Calculated properties

r2SCAN+rVV10 predicts that a (10-12)-oriented surface of Ge3W4Te8I6 (P312) (remark: perhaps lowered by a distortion) has a surface energy per unit area of 0.43 J m-2. r2SCAN gives Li4Pt (I4/m) an electrical resistivity of a square nanowire 8 nm wide at room temperature (r2SCAN) of 33.4 μΩ cm. r2SCAN+rVV10 predicts that InSb2O6 (P4_2/mnm) has a difference in reflectivity between polarization directions at a wavelength of 633 nm of 0 points, an average interband ε2 from 800 to 2500 nm of 2.0, a mean absorption cross section per unit volume of a small sphere in water at wavelengths from 700 to 1350 nm of 27.4 μm² per μm³ and a mean absorption cross section per unit volume of a small sphere in water at wavelengths from 400 to 700 nm of 5.1 μm² per μm³. HSE06 gives Ge2O3 (R-3c) a calculated smallest valence-to-conduction band separation at the same k-point of 3.50 eV, a crystal density of 3.72 g/cm^3 and a signed distance to the hull of all other phases (positive above) of 74 meV/atom. Experimentally, Sc2O3 (Ia-3) has a band gap of 6.0 eV (approximate). r2SCAN predicts that Sc2O3 (Pbcn) has a calculated smallest valence-to-conduction band separation at the same k-point of 4.19 eV. r2SCAN gives beta-ThSi2 a net spin moment of 0.00 μB per atom. r2SCAN+U gives SrCu3Ge4O12 (Im-3) a ΔHf of -1.72 eV atom⁻¹. r2SCAN predicts that a (1 0 0)-oriented surface of Dy2ZnTiO6 (Pm) has a surface energy per unit area of 0.79 J m-2. r2SCAN predicts that Cd2AsP (P212121) has a net spin moment of 0.00 μB per atom. r2SCAN predicts that K3Co8Te8 (P4/mmm) has a crystal density of 5.29 g/cm^3, a signed distance to the hull of all other phases (positive above) of 94 meV/atom, an atomisation energy per atom of 3.37 eV atom⁻¹ and an electronic density of states at the Fermi level N(EF) of 0.31 per eV per atom. PBEsol gives a (0 1 3)-oriented surface of Al3Si2 (Pmma) a surface energy per unit area of 1.09 J m-2. derived from AMSET without the carriers' screening of phonons (r2SCAN's bands fitted to HSE06's, with spin-orbit coupling), and from the phonons' Boltzmann equation (r2SCAN+rVV10) predicts that gamma-In2Se3 (P6_1) has a maximum n-type thermoelectric figure of merit at 600 K (κL scaled from 300 K) of 0.26. When CrO2 (tetragonal, P42/mnm) is measured, the density is 4.89 g/cm³ (298 K). r2SCAN+U predicts that CrO2 (Pbcn) has a crystal density of 4.94 g/cm^3, a signed distance to the hull of all other phases (positive above) of 23 meV/atom and an electronic density of states at the Fermi level N(EF) of 0.19 per eV per atom. Boltzmann equation in r2SCAN+rVV10 predicts that GaPO4 (I-4) (temperature: 300) has a direction-averaged lattice thermal conductivity κL at room temperature from dispersion-corrected r2SCAN of 6.3 W/(m K), a smallest principal value of the lattice thermal conductivity tensor at room temperature from the Boltzmann transport equation with r²SCAN of 5.24 W/(m K), a ratio of maximum to minimum directional lattice thermal conductivity at room temperature from the Boltzmann transport equation with the r2SCAN functional of 1.31, a ⟨Γ/ω⟩ (phonon BTE, r2SCAN, 300 K) of 2.31 % and a fraction of the phonon thermal conductivity carried by interband tunneling at room temperature (r2SCAN BTE) of 2.41 %. HSE06 predicts that ZnBeO2 (I-42d) has a calculated Eg of 4.61 eV. r2SCAN gives Be16BC7 (Fm-3m) (spin-orbit: if heavy) a phonon-limited resistivity at room temperature along the most conductive direction (r2SCAN, with any spin-orbit correction) of 13.41 μΩ cm, a resistivity anisotropy ρ_max/ρ_min (r2SCAN, with any spin-orbit correction) of 1.00, a phonon-limited resistivity at 77 K from the Ziman formula (r2SCAN, including any spin-orbit correction) of 0.13 μΩ cm, a temperature coefficient of resistivity (TCR) due to electron-phonon scattering at room temperature of 0.705 % per K, a r2SCAN Drude scattering time τ of electrons at room temperature, including any SOC correction of 26.9 fs and a r²SCAN intraband plasma frequency with spin-orbit coupling correction, if any of 3.68 eV. r2SCAN+U gives Cd3MnO4 (Cmmm) a mean atomic volume of 12.6 Å^3/atom. PBEsol predicts that Mg3Ni20B6 (Fm-3m) has a bulk modulus B of 217 GPa. the Bethe-Salpeter equation (on r2SCAN's bands) predicts that SmHgW2O8 (P-1) has a lowest singlet exciton binding energy from the Bethe–Salpeter equation of 0.775 eV, a first bright exciton energy above S1 of 0.000 meV, an energy difference ΔE between the first non-dark singlet state and the lowest singlet state of 0.000 meV, a total oscillator strength of the lowest bright exciton of 1.42 per nm³, a f_osc (first bright exciton, optimal polarization) of 4.3 per nm³ and a singlet–triplet exchange splitting of the lowest exciton of 632.5 meV. HSE06 gives ordered MgIn2Se1.5S2.5 (Cm) a calculated smallest valence-to-conduction band separation at the same k-point of 2.15 eV. r2SCAN predicts that PbPdO2 (I4/mmm) has a bulk modulus B of 85 GPa. r2SCAN predicts that NiMn5N5 (C2/m) has a net spin moment of 0.28 μB per atom. r2SCAN gives Fe4CoAlSi4 (R3m) a ΔHf of -0.32 eV atom⁻¹. r2SCAN with the coupling to phonons gives LaCu4P3 (P4/nmm) a γ (r2SCAN, with SOC correction if any) of 3.59 mJ/(mol K²).